Simulation summary

* (101) Ti$_{5}$RhPd$_{4}$ surface [No. 123], slab thickness = 8.4 Å: r2SCAN+D3(BJ) surface energy 2.68 J/m2
* Mg$_{2}$GaSbN$_{4}$ [No. 26]: GLLB-SC (remark: doubtful) hole mass (harmonic mean over directions) 1.798 m_e
* TaW$_{4}$S$_{9}$Te [No. 160], neutral W vacancy (V$_{\mathrm{W}}$) (site 1 of 4), periodic cell with 45 atoms: rev-vdW-DF2 density of states within about 0.4 eV of the Fermi level 0.187 states/eV per atom
* (001) CaPtSi surface [No. 198], slab thickness = 6.3 Å: r2SCAN+SOC density of states within about 0.2 eV of the Fermi level 0.537 states/eV per atom
* CdZnHg$_{2}$Se$_{3}$Te [No. 8]: PET-OMAD-S (machine-learned potential) transverse speed of sound in a polycrystal 1.526 km/s, elastic Debye temperature 167.7 K
* MgZn5O6 [C2/m], neutral Mg-on-Zn antisite (site 3 of 3), 36-atom cell, from the pure elements: SevenNet-l3i5 (machine-learned potential) formation energy -2.82 eV
* LaAuGaAl$_{2}$, (100) slab, t$_{film}$ ≈ 9 Å, surface ∥ parent {100}_tet, Zn replacing the outermost Al: r²SCAN work function 3.90 eV
* MoP$_{2}$ [No. 36]: OFR2 density of states within about 0.4 eV of the Fermi level 0.183 states/eV per atom
* PbCd$_{3}$Se$_{3}$Te [No. 25], Sb at the Te position (Sb$_{\mathrm{Te}}$), 1 out of 4: PET-OMat-S (machine-learned potential) substitution energy 1.33 eV
* Ga3AlP2Sb2 [R3m], (11-20) surface, 4.1 Å film: HSE electron affinity 3.47 eV
* Mg2Zn3S4Se [Imm2], (010) surface, 7.8 Å film: HSE electron affinity 3.23 eV
* Na$_{2}$CaSnBr$_{6}$ [No. 146], neutral Na vacancy (V$_{\mathrm{Na}}$) (site 1 of 2), periodic cell with 30 atoms: LDA net spin moment of the cell 0.967 μB, largest spin moment on one atom 0.226 μB
* HfPt$_{2}$Au [No. 123]: HSE theoretical band gap 0.00 eV
* (001) Co$_{2}$Cu$_{2}$Al surface [No. 139], slab thickness = 7.1 Å: GGA-PBEsol net magnetic moment 0.30 μB/atom
* Ti$_{3}$AgAl$_{4}$ [No. 10], W at the Ti position (W$_{\mathrm{Ti}}$) (next to 8 Al and 4 Ti), 16.7% W substitution: HISS density of states within about 0.4 eV of the Fermi level 0.364 states/eV per atom
* MnNiSe$_{3}$S [No. 8]: GAM density of states within about 0.4 eV of the Fermi level 0.476 states/eV per atom, spin polarisation near the Fermi level 7.52 %, largest spin moment on one atom 3.313 μB
* TiNiSi2, (100) film, about 11 Å thick (on the ordered crystal's own axes), with Hf for the outermost Ti: HSE theoretical band gap 0.00 eV
* Ta$_{2}$Re$_{3}$W$_{2}$ [No. 8]: BEEF-vdW density of states within about 0.4 eV of the Fermi level 0.606 states/eV per atom
* CaCo4Sn6 [I-42m], (001) surface, 13.9 Å film: mBEEF work function 4.73 eV
* Sr2PdGa3 [P-6m2], neutral Ga-on-Pd antisite, 24-atom cell, from the pure elements: LDA (remark: doubtful: it includes the strain energy of another functional's geometry) formation energy 0.21 eV
* TiMo$_{3}$Ga$_{2}$C$_{2}$ [No. 156], Mn at the Mo position (Mn$_{\mathrm{Mo}}$) (site 2 of 3), 1 out of 12: r²SCAN density of states within about 0.4 eV of the Fermi level 0.438 states/eV per atom, spin polarisation near the Fermi level -6.95 %, net spin moment of the cell 3.261 μB, largest spin moment on one atom 3.131 μB
* Pd$_{5}$InGe [No. 123]: GGA-PBEsol density of states within about 0.4 eV of the Fermi level 0.416 states/eV per atom
* Fe$_{2}$Al, (0001) slab, film thickness ~10 Å, {111}-oriented with respect to the parent cubic axes, Cr in place of the outermost Fe: PBEsol+DMFT theoretical band gap 0.00 eV
* GaAlAsSb [Pmc21], (010) surface, 14.4 Å film: HSE theoretical smallest direct gap 0.929 eV